First-principles data

initially adsorbate-free monoclinic ZrO$_2$(001) (restructured, HF uptake of 0.9 molecules nm⁻²) (surface unit cell of 1.07 nm²) was studied in r²SCAN+rVV10 (remark: from a provisional projection), where its mean ICOHP per F-Zr bond, added F with 2 Zr neighbors equals -2.93 eV and its ICOBI-derived mean bond order of F–Zr bonds formed by added F having 2 Zr in the first coordination shell equals 0.34.